Computed values

formula & space group & system & functional & result \\
\hline
kesterite Cu2BeSnSe4 & - & at 600 K & r2SCAN meta-GGA & κL 2.8 W m-1 K-1; lattice thermal conductivity without isotope scattering 2.8 W m-1 K-1; lattice contribution to the thermal conductivity with 100 nm grains 1.7 W m-1 K-1; lattice thermal diffusivity (D_lat) 1.5 mm²/s; volumetric heat capacity at constant volume 1.88 MJ/(m³ K); heat-capacity-weighted anharmonic phonon linewidth as a percentage of frequency 5.2 \\
ordered PtSe0.5S1.5 & C2/m, no. 12 & - & r2SCAN+rVV10 & rms vibrational amplitude of S in the a direction at 298 K 0.092 Å; root-mean-square displacement of sulfur atoms along b at 298 K 0.076 Å; square root of the c-axis mean-square displacement (MSD) of S at 298 K 0.080 Å \\